Ta2W2CN3 (space group Imm2, #44), uniaxial ε_[100] = +2.4%, ε⊥ = 0; SevenNet-0 (machine-learned potential); ΔE vs. the undeformed cell 9.084 meV atom⁻¹; applied uniaxial stress (σ > 0 for tension) 10.86 GPa
PbF2 (space group Fm-3m, #225), +3% biaxial strain parallel to (111), zero out-of-plane strain; DFT (LDA); ΔE vs. the undeformed cell 16.02 meV atom⁻¹; average in-plane stress (σxx + σyy)/2 (tensile > 0) 4.925 GPa
TiGeO4 (space group P21/c, #14), uniaxial ε_[100] = -4.5%, ε⊥ = 0; rev-vdW-DF2; ΔE vs. the undeformed cell 22.62 meV atom⁻¹; applied uniaxial stress (σ > 0 for tension) -15.54 GPa
LaB6 (space group Pm-3m, #221), biaxial ε∥ = -1.5%, (001) plane; PET-OMat-S (machine-learned potential); ΔE vs. the undeformed cell 6.878 meV atom⁻¹; average in-plane stress (σxx + σyy)/2 (tensile > 0) -7.544 GPa